First-principles data

rhombohedral ZrGe3As4 (R-3m, rhombohedral) | DFT (r2SCAN) | magnetic moment per atom: 0.00 Bohr magnetons per atom
tetragonal NiAs2O4 (P4_2/mbc, tetragonal) | HSE06, on the structure from r2SCAN+U | high-frequency dielectric constant: 3.91
hexagonal ScOsGe (P-62m, hexagonal) | DFT (r2SCAN) | incompressibility: 179 GPa
Cs6PdGe2S8 (P-1) | rev-vdW-DF2 | ρ_calc: 3.90 g cm⁻³ | E_compound − E_competing phases: 5 meV per atom